DFT results

With DFT (PBEsol), we obtain for the (100) surface of IrB (P4/nmm) (4.3 Å film) a surface energy of 2.7 J/m2.
With DFT (PBEsol), we obtain for a neutral Bi vacancy in In2PBi (I-42d) (32-atom cell, from the pure elements) (remark: doubtful) a formation energy of 2.0 eV.
Calculations on Co3 Cu1 Sn6 (P3m1) with DFT (PBEsol) yield a formation energy of -0.1 eV/atom.
With DFT (r2SCAN), we obtain for Al3 Ge3 Ru4 (Cmmm) a density of 8.460 g/cm³, a mean distance to the nearest neighbour of 2.557 Å, a lattice constant a of 4.436 Å, a lattice constant b of 14.10 Å, a lattice constant c of 4.412 Å and a mean distance from Al to its 14 nearest neighbours of 2.794 Å.
With vdW-DF-cx, we obtain for As1 Ba2 H2 Mg2 P1 (P31m) (remark: doubtful: it includes the strain energy of another functional's geometry) an energy of mixing from BaMgAsH and BaMgPH in the P3m1 structure of 0.784 meV/atom.
Calculations on a neutral vacancy on the Y sublattice (V_Y) in La1 Ru4 Y1 (F-43m) (24-atom cell, from the pure elements) with optPBE-vdW (remark: doubtful: it includes the strain energy of another functional's geometry) yield a formation energy of 2.8 eV.
Calculations on Mo4 Ta4 W3 (C2/m) with DFT (PBEsol) yield a volume of 16 Å³/atom.
With r²SCAN+D3(BJ), we obtain for VSn2S4Se2 (C2/m) a magnetic moment of 0.1 μB/atom.
Calculations on a N1 Se1 Ti3(110) slab (Cmcm) (9.2 Å film) with DFT (PBEsol) yield a work function of 3.6 eV.
With sX-LDA, we obtain for a slab model of the (001) surface of Ag1 Rb1 S3 (about 10 Å thick (on the ordered crystal's own axes), with O for the outermost S) a calculated smallest direct gap of 2.012 eV.
With HSE06+D3, we obtain for a 2D form of Ba1 S1 Se1 (Cmcm) (1 layer) a cleavage energy of 0.2 J/m2.
Calculations on neutral H in an interstitial position (H_i) in Al1 Br4 (P-1) (30-atom cell) with HSE06+D3(BJ) yield a calculated widest gap near the Fermi level of 3.355 eV, a calculated gap between filled and empty levels of 3.355 eV and a net spin moment of the cell of 1 μB.